Computed values

## CaMg2Se3 (No. 71)
r2SCAN meta-GGA results
size of the Mg NMR quadrupolar coupling CQ: 2.58 MHz
highest NQR transition frequency for Mg: 0.758 MHz

## K2TaI2Br4 (No. 2)
r2SCAN+rVV10 results
size of the Ta NMR quadrupolar coupling CQ: 1476 MHz
highest NQR transition frequency for Ta: 304 MHz
principal EFG component Vzz at the I site: 27.5 ×10²¹ V/m²
EFG asymmetry parameter η at the I site: 0.29
size of the I NMR quadrupolar coupling CQ: 457 MHz
highest NQR transition frequency for I: 135 MHz

## Ca2Mo2Si2C (No. 12)
r2SCAN meta-GGA results
size of the Mo NMR quadrupolar coupling CQ: 3.67 MHz
highest NQR transition frequency for Mo: 1.08 MHz
principal EFG component Vzz at the Si site: 2.64 ×10²¹ V/m²
EFG asymmetry parameter η at the Si site: 0.46
principal EFG component Vzz at the C site: -3.23 ×10²¹ V/m²
EFG asymmetry parameter η at the C site: 0.44

## LaAu6In2 (No. 71)
r2SCAN meta-GGA results
size of the In NMR quadrupolar coupling CQ: 195 MHz
highest NQR transition frequency for In: 30.7 MHz

## Sc2ZrIr (No. 62)
r2SCAN meta-GGA results
size of the Zr NMR quadrupolar coupling CQ: 38.8 MHz
highest NQR transition frequency for Zr: 11.0 MHz

## K2PuI4Cl2 (No. 12)
r2SCAN+U results
size of the I NMR quadrupolar coupling CQ: 276 MHz
highest NQR transition frequency for I: 78.8 MHz
principal EFG component Vzz at the Cl site: 3.86 ×10²¹ V/m²
EFG asymmetry parameter η at the Cl site: 0.09
size of the Cl NMR quadrupolar coupling CQ: 7.62 MHz
highest NQR transition frequency for Cl: 3.82 MHz

## KV(SO4)2 (No. 148)
r2SCAN+U results
size of the V NMR quadrupolar coupling CQ: 9.37 MHz
highest NQR transition frequency for V: 2.01 MHz
principal EFG component Vzz at the S site: -3.13 ×10²¹ V/m²
EFG asymmetry parameter η at the S site: 0.00
size of the S NMR quadrupolar coupling CQ: 5.25 MHz
highest NQR transition frequency for S: 2.63 MHz

## Cs2Rb2OCl2 (No. 139)
r2SCAN+rVV10 results
size of the Rb NMR quadrupolar coupling CQ: 62.3 MHz
highest NQR transition frequency for Rb: 31.4 MHz
principal EFG component Vzz at the O site: 0.161 ×10²¹ V/m²
EFG asymmetry parameter η at the O site: 0.00
size of the O NMR quadrupolar coupling CQ: 0.100 MHz
highest NQR transition frequency for O: 0.030 MHz

## Ba2GaAsTe5 (No. 36)
r2SCAN+rVV10 results
size of the As NMR quadrupolar coupling CQ: 55.7 MHz
highest NQR transition frequency for As: 29.1 MHz

## CaLaGa3O7 (No. 4)
r2SCAN meta-GGA results
size of the La NMR quadrupolar coupling CQ: 79.8 MHz
highest NQR transition frequency for La: 16.4 MHz

## NaMnBr2Cl (No. 63)
r2SCAN+U+rVV10 results
size of the Mn NMR quadrupolar coupling CQ: 3.77 MHz
highest NQR transition frequency for Mn: 1.08 MHz
principal EFG component Vzz at the Br site: -14.3 ×10²¹ V/m²
EFG asymmetry parameter η at the Br site: 0.29
size of the Br NMR quadrupolar coupling CQ: 107 MHz
highest NQR transition frequency for Br: 54.2 MHz

## RbLaHg2Br8 (P-1)
r2SCAN+rVV10 results
size of the La NMR quadrupolar coupling CQ: 31.0 MHz
highest NQR transition frequency for La: 6.51 MHz

## Rh2CdGa (No. 123)
r2SCAN meta-GGA results
size of the Ga NMR quadrupolar coupling CQ: 4.99 MHz
highest NQR transition frequency for Ga: 2.50 MHz

## LiSbAt4 (No. 12)
r2SCAN+rVV10 results
size of the Sb NMR quadrupolar coupling CQ: 137 MHz
highest NQR transition frequency for Sb: 41.0 MHz

## La3Zn2In (Cmmm)
r2SCAN meta-GGA results
size of the In NMR quadrupolar coupling CQ: 71.1 MHz
highest NQR transition frequency for In: 11.2 MHz

## Rb2MnSe3 (No. 63)
r2SCAN+rVV10 results
size of the Mn NMR quadrupolar coupling CQ: 12.8 MHz
highest NQR transition frequency for Mn: 3.82 MHz

## RbK2NaI4 (No. 10)
r2SCAN+rVV10 results
size of the Na NMR quadrupolar coupling CQ: 0.223 MHz
highest NQR transition frequency for Na: 0.112 MHz

## HfGeAs (No. 129)
r2SCAN meta-GGA results
size of the Ge NMR quadrupolar coupling CQ: 71.6 MHz
highest NQR transition frequency for Ge: 11.9 MHz
principal EFG component Vzz at the As site: 5.24 ×10²¹ V/m²
EFG asymmetry parameter η at the As site: 0.00
size of the As NMR quadrupolar coupling CQ: 39.4 MHz
highest NQR transition frequency for As: 19.7 MHz

## BaLaPt2Zn2 (P-3m1)
r2SCAN meta-GGA results
size of the La NMR quadrupolar coupling CQ: 3.29 MHz
highest NQR transition frequency for La: 0.705 MHz
principal EFG component Vzz at the Zn site: 9.27 ×10²¹ V/m²
EFG asymmetry parameter η at the Zn site: 0.00
size of the Zn NMR quadrupolar coupling CQ: 27.3 MHz
highest NQR transition frequency for Zn: 8.20 MHz

## SrTiGeO5 (No. 15)
r2SCAN meta-GGA results
size of the Ti NMR quadrupolar coupling CQ: 53.6 MHz
highest NQR transition frequency for Ti: 11.4 MHz
principal EFG component Vzz at the Ge site: 1.71 ×10²¹ V/m²
EFG asymmetry parameter η at the Ge site: 0.63
size of the Ge NMR quadrupolar coupling CQ: 8.10 MHz
highest NQR transition frequency for Ge: 1.31 MHz

## Sc2PdAl6 (No. 164)
r2SCAN meta-GGA results
size of the Pd NMR quadrupolar coupling CQ: 21.2 MHz
highest NQR transition frequency for Pd: 6.36 MHz
principal EFG component Vzz at the Al site: -0.61 ×10²¹ V/m²
EFG asymmetry parameter η at the Al site: 0.89
size of the Al NMR quadrupolar coupling CQ: 2.17 MHz
highest NQR transition frequency for Al: 0.583 MHz

## ZrNbNiSi2 (No. 12)
r2SCAN meta-GGA results
size of the Nb NMR quadrupolar coupling CQ: 30.8 MHz
highest NQR transition frequency for Nb: 4.69 MHz
principal EFG component Vzz at the Ni site: 2.48 ×10²¹ V/m²
EFG asymmetry parameter η at the Ni site: 0.29
size of the Ni NMR quadrupolar coupling CQ: 9.72 MHz
highest NQR transition frequency for Ni: 4.93 MHz

## CaIr2B2 (No. 70)
r2SCAN meta-GGA results
size of the B NMR quadrupolar coupling CQ: 1.33 MHz
highest NQR transition frequency for B: 0.760 MHz

## Ca2Zn4Ga3Al (No. 115)
r2SCAN meta-GGA results
size of the Al NMR quadrupolar coupling CQ: 5.99 MHz
highest NQR transition frequency for Al: 1.80 MHz